First-principles data

compound, space group, theory, density [g/cm³], energy above competing phases [meV/atom], states at Fermi level [per eV per atom]
Mg3In2As4, "P-43m, no. 215", rev-vdW-DF2, 4.08, 231, 0.40